Calculated properties

Task: estimate the r2SCAN+rVV10 result for LiBeF3 (space group R-3).
Answer: density 2.03 g/cm³, energy above competing phases 60 meV/atom and cohesive energy 4.99 eV/atom